{"compound": "Al2O3-on-silicon system with (001) substrate orientation", "system": "Al atom (bonded to 5 O at 1.77 to 2.04 Å; 2.6 Å from the defect's centre; 2.0 Å into the amorphous Al2O3 from the interface) at an O vacancy with added 2 H (charge 0; 0.2 Å into the Si from the interface) in a stack", "method": "HSE06 ΔSCF", "remark": "atoms' shifts narrowly missed their lab check; one small model of the interface; includes a wider rearrangement of the stack; the frozen core made Al's shifts 12% off in test molecules", "Al 2p CLS vs. mean BE inside defect-free a-Al2O3 [eV]": -0.09}
{"compound": "amorphous Al2O3 film with TiN(001) top and bottom electrodes", "system": "Al atom (bonded to 5 O at 1.82 to 2.11 Å and 1 N at 2.00 Å; bonded to the added O; 2.0 Å into the amorphous Al2O3 from the electrode's outer plane) at interstitial O (1.9 Å into the amorphous Al2O3 from the electrode's outer plane) in a stack", "method": "LAK ΔSCF on r2SCAN geometries", "remark": "atoms' shifts narrowly missed their lab check; one small model of the interface; the stack has a lower, rebuilt form; includes a wider rearrangement of the stack; the frozen core made Al's shifts 12% off in test molecules", "XPS binding-energy shift of Al 2p from the same atom's defect-free value [eV]": -0.53}